Simulation summary

Within HSE06 + spin-orbit coupling, negative charge carriers (e⁻) in Pb7SnTe8 (space group No. 225) is found to have a Seebeck coefficient at 600 K (doping 1e+18 per cm³) of -93 μV/K, a Seebeck coefficient at 600 K (doping 1e+19 per cm³) of -154 μV/K and a Seebeck coefficient at 600 K (doping 1e+20 per cm³) of -84 μV/K.

Within r2SCAN + spin-orbit coupling, negative charge carriers (e⁻) in In5As3Se3 (space group No. 25) (remark: The undoped crystal's own electrons and holes change the coefficient by 10 μV/K or more up to 10¹⁸ per cm³ at 600 K and up to 10¹⁸ at 900 K, and the second set's often at heavier doping and lower temperature too. Those values hang on the gap, and on giving electrons and holes the same relaxation time. r2SCAN usually makes a gap too narrow. HSE06 gives these bands a gap of 0.85 eV) is found to have a Seebeck coefficient at 600 K (doping 1e+18 per cm³) of -261 μV/K and a Seebeck coefficient at 600 K (doping 1e+19 per cm³) of -113 μV/K.

Within HSE06 + spin-orbit coupling, holes in YGaF6 (space group Fm-3m) is found to have a Seebeck coefficient at 600 K (doping 1e+18 per cm³) of 877 μV/K, a Seebeck coefficient at 600 K (doping 1e+19 per cm³) of 679 μV/K, a Seebeck coefficient at 600 K (doping 1e+20 per cm³) of 481 μV/K and a Seebeck coefficient at 600 K (doping 1e+21 per cm³) of 282 μV/K.

Within r2SCAN + spin-orbit coupling, negative charge carriers (e⁻) in SrIn2 (space group No. 194) (remark: The undoped crystal's own electrons and holes change the coefficient by 10 μV/K or more up to 10²⁰ per cm³ at 300 K, up to 10²¹ at 600 K and up to 10²¹ at 900 K, and the second set's often at heavier doping and lower temperature too. Those values hang on the overlap, and on giving electrons and holes the same relaxation time. r2SCAN can close a real gap. HSE06 gives these bands no gap) is found to have a Seebeck coefficient at 600 K (doping 1e+18 per cm³) of -45 μV/K, a Seebeck coefficient at 600 K (doping 1e+19 per cm³) of -45 μV/K, a Seebeck coefficient at 600 K (doping 1e+20 per cm³) of -52 μV/K and a Seebeck coefficient at 600 K (doping 1e+21 per cm³) of -60 μV/K.